* PdPt4V5 (No. 123): TPSS DOS near EF (about ±0.4 eV) 0.857 states/eV per atom
* OSc (No. 166), (11-20) surface, 13.1 Å film: LDA work function φ 2.41 eV